Calculated properties

a single Cu adatom on Mo(110) with Al in a quarter of its top layer / r2SCAN+rVV10 (remark: the added element's arrangement is assumed) / shortest interatomic distance to Mo at the equilibrium adsorption site (lowest in energy) 2.50 Å / adsorption height at the most stable site, measured from the clean surface's topmost atom 1.67 Å / QTAIM (Bader) charge at the minimum-energy site -0.31 e / absolute Hirshfeld spin moment of the adatom at its most stable site 0.00 Bohr magnetons
a single Cu adatom on bare β-Mo2N(001) / rev-vdW-DF2 / shortest interatomic distance to Mo at the equilibrium adsorption site (lowest in energy) 2.64 Å / adsorption height at the most stable site, measured from the clean surface's topmost atom 1.30 Å / QTAIM (Bader) charge at the minimum-energy site -0.29 e / absolute Hirshfeld spin moment of the adatom at its most stable site 0.00 Bohr magnetons